Calculated properties

[r²SCAN] Ca7Mg4VO12 in P3m1, (10-11) face: surface energy per unit area = 0.8 J/m2
[r²SCAN] CaPd4Sn2 in P4_2/mnm, (310) face: surface energy per unit area = 1.0 J/m2
[r²SCAN] KSrTbWO6 in F-43m, (311) face: surface energy per unit area = 1.2 J/m2
[r2SCAN+rVV10] hexagonal GeSb4Te7 in P-3m1, (10-12) surface: surface energy per unit area = 0.4 J/m2
[r²SCAN] lanthanum orthoantimonate in P2_1/c, (001) face: surface energy per unit area = 1.2 J/m2
[r2SCAN+rVV10] Rb2KGdI6 in C2, (10-1) face: surface energy per unit area = 0.2 J/m2
[r2SCAN+D4] BiSe2 in C2/m, (201) surface (remark: perhaps lowered by a distortion): surface energy per unit area = 0.4 J/m2
[r²SCAN] Sc6Rh2In in Immm, (111) face: surface energy per unit area = 1.3 J/m2